Computed values

At the DFT (PBE) level, Mg2Zn2TeSe3 (space group Fmm2, orthorhombic) shows a mean electron effective mass of 0.14 electron masses.